Task: estimate the r2SCAN+rVV10 result for a C atom (in C6H13O3V; bonded to 3 H and C; C-C 1.49 Å; one of 2 alike) of the adsorbed product of the step O-VO(OiPr)2* + H → O-VO(OiPr)(OCMe2)* + H2 (earlier: VO(OiPr)3 binds at O-H and loses OiPr as iPrOH) on hydroxylated α-cristobalite SiO2(101) (single silanols, 4.9 OH/nm²) (adsorbed at a surface density of 0.61 × 10¹⁴ per cm²) (remark: the product may have lower forms).
Answer: shortest bond length C-H 1.09 Å, longest bond length C-H 1.10 Å and height above the adsorbate-free surface's top heavy atom 1.7 Å

Q: What does r2SCAN+rVV10 give for a C atom (in C2H4; bonded to 3 H and C) of reacted GaEt3 (split into C2H5Ga (on Ta), C2H5 (on Ta), C2H4 (on Ta) and H (on Ta)) on bare Ta(110) (coverage 0.81 per nm²) (remark: other products may be lower)?
A: The shortest bond length C-H is 1.09 Å, the longest bond length C-H is 1.13 Å, the bond length C-C is 1.51 Å and the height above the adsorbate-free surface's top heavy atom is 2.6 Å.

Task: estimate the r2SCAN+rVV10 result for a C atom (bonded to 2 H, N and C; one of 4 alike) of intact adsorbed SiH2(NEt2)2 on clean (0001) surface of ruthenium (adsorbed at a surface density of 0.63 × 10¹⁴ per cm²) (remark: at best metastable, as a reacted form is lower).
Answer: shortest bond length C-H 1.09 Å, longest bond length C-H 1.14 Å, bond length C-N 1.44 Å, bond length C-C 1.52 Å and height above the adsorbate-free surface's top heavy atom 3.1 Å

Task: estimate the r2SCAN+rVV10 result for a C atom (bonded to 3 H and O; one of 4 alike) of intact adsorbed Ti(OMe)4 on clean (110) surface of molybdenum (adsorbed at a surface density of 0.89 × 10¹⁴ per cm²).
Answer: shortest bond length C-H 1.09 Å, longest bond length C-H 1.10 Å, bond length C-O 1.42 Å and height above the adsorbate-free surface's top heavy atom 3.2 Å

Q: What does r2SCAN+rVV10 give for a C atom (in C3H9Si; bonded to 3 H and Si; C-Si 1.87 Å; one of 2 alike) of reacted SiMe3Cl (split into C3H9Si (on O) and Cl (on Y)) on fluorinated bixbyite-type Y2O3(111) with 3.1 F atoms/nm² in bridge sites (adsorbed at a surface density of 0.52 × 10¹⁴ per cm²) (remark: other products may be lower)?
A: The shortest bond length C-H is 1.09 Å, the longest bond length C-H is 1.10 Å and the height above the adsorbate-free surface's top heavy atom is 2.2 Å.

Task: estimate the r2SCAN+rVV10 result for a C atom (bonded to 3 H and N; C-N 1.46 Å; one of 5 alike) of intact adsorbed SiH(NMe2)3 on pristine C54 TiSi2(001) (adsorbed at a surface density of 0.64 × 10¹⁴ per cm²) (remark: the thin slab distorts; the surface is metastable, as it has a lower form).
Answer: shortest bond length C-H 1.09 Å, longest bond length C-H 1.10 Å and height above the adsorbate-free surface's top heavy atom 3.7 Å

Q: What does r2SCAN+rVV10 give for a C atom (in C8H13Pt; bonded to 3 H and C) of reacted Pt(MeCp)Me3 (split into C8H13Pt (on Ga and N) and CH3 (on Ga)) on GaN(10-10) (clean surface) (adsorbed at a surface density of 1.01 × 10¹⁴ per cm²) (remark: other products may be lower)?
A: The shortest bond length C-H is 1.09 Å, the longest bond length C-H is 1.10 Å, the bond length C-C is 1.55 Å and the height above the adsorbate-free surface's top heavy atom is 2.3 Å.

Q: What does r2SCAN+rVV10 give for a C atom (bonded to 3 H and In; 1.3 Å above the adsorbate-free surface's top heavy atom) of intact adsorbed InMe3 on hydroxylated (-111) surface of monoclinic ZrO2 with 4.5 bridging OH groups per nm² (adsorbed at a surface density of 0.75 × 10¹⁴ per cm²) (remark: a bond of the surface opens)?
A: The shortest bond length C-H is 1.09 Å, the longest bond length C-H is 1.10 Å and the bond length C-In is 2.18 Å.

Task: estimate the r2SCAN+rVV10 result for a C atom (bonded to 3 H and N; one of 8 alike) of intact adsorbed Hf(NMe2)4 on OH-terminated anatase TiO2(001) (4.7 terminal OH nm⁻²) (adsorbed at a surface density of 0.78 × 10¹⁴ per cm²) (remark: the real surface's full reconstruction is left out; at best metastable, as a reacted form is lower).
Answer: shortest bond length C-H 1.09 Å, longest bond length C-H 1.10 Å, bond length C-N 1.45 Å and height above the adsorbate-free surface's top heavy atom 3.6 Å

Q: What does r2SCAN+rVV10 give for a C atom (in C10H29N5Ta; bonded to 3 H and N; C-N 1.46 Å; one of 7 alike) of reacted Ta(NMe2)5 (split into C8H23N4Ta (on N and Si), H (on N) and C2H6N (on Si)) on bare β-Si3N4(0001) (coverage 0.67 per nm²) (remark: the surface is metastable, as it has a lower form; other products may be lower)?
A: The shortest bond length C-H is 1.09 Å, the longest bond length C-H is 1.10 Å and the height above the adsorbate-free surface's top heavy atom is 3.4 Å.

Q: What does r2SCAN+rVV10 give for a C atom (bonded to 3 H and N; one of 8 alike) of intact adsorbed Hf(NMe2)4 on AlN(10-10), with one F on each top Al and one H on each top N (coverage 1.08 per nm²)?
A: The shortest bond length C-H is 1.09 Å, the longest bond length C-H is 1.10 Å, the bond length C-N is 1.46 Å and the height above the adsorbate-free surface's top heavy atom is 4.1 Å.

Task: estimate the r2SCAN+rVV10 result for a C atom (in C2H6AlO; bonded to 3 H and Al) of the adsorbed product of the step O-AlMe2* + H2O2 → O-AlMe(OMe)* + H2O (earlier: AlMe3 monomer binds at O-H and loses Me as CH4) on hydroxylated (0001) surface of α-Al2O3 with a bridging OH density of 15.3 nm⁻² (adsorbed at a surface density of 0.73 × 10¹⁴ per cm²) (remark: the product may have lower forms).
Answer: shortest bond length C-H 1.09 Å, longest bond length C-H 1.10 Å, bond length C-Al 1.97 Å and height above the adsorbate-free surface's top heavy atom 2.7 Å

Task: estimate the r2SCAN+rVV10 result for a C atom (in C2H5O; bonded to 2 H, O and C) of reacted Si(OEt)4 (split into C6H15FO3Si (with F from the slab, with no bond to the surface) and C2H5O (on Si)) on F–Si(100)(2×1) with one Si–F bond per dimer atom (adsorbed at a surface density of 0.85 × 10¹⁴ per cm²) (remark: other products may be lower).
Answer: shortest bond length C-H 1.09 Å, longest bond length C-H 1.10 Å, bond length C-O 1.44 Å, bond length C-C 1.51 Å and height above the adsorbate-free surface's top heavy atom 1.0 Å

Task: estimate the r2SCAN+rVV10 result for a C atom (in C2H6N; bonded to 3 H and N; one of 2 alike) of reacted Sn(NMe2)4 (split into C6H18N3Sn (on In) and C2H6N (on P)) on InP(110) (clean surface) (adsorbed at a surface density of 0.68 × 10¹⁴ per cm²) (remark: other products may be lower).
Answer: shortest bond length C-H 1.09 Å, longest bond length C-H 1.11 Å, bond length C-N 1.45 Å and height above the adsorbate-free surface's top heavy atom 1.5 Å

Q: What does r2SCAN+rVV10 give for a C atom (bonded to 3 H and O; one of 4 alike) of intact adsorbed Ti(OMe)4 on bare Cu(111) (coverage 1.14 per nm²)?
A: The shortest bond length C-H is 1.09 Å, the longest bond length C-H is 1.10 Å, the bond length C-O is 1.41 Å and the height above the adsorbate-free surface's top heavy atom is 4.8 Å.

Q: What does r2SCAN+rVV10 give for a C atom (bonded to 3 H and N; C-N 1.46 Å) of intact adsorbed Sn(NMe2)4 on clean m-HfO2(-111) (adsorbed at a surface density of 0.76 × 10¹⁴ per cm²)?
A: The shortest bond length C-H is 1.09 Å, the longest bond length C-H is 1.11 Å and the height above the adsorbate-free surface's top heavy atom is 1.3 Å.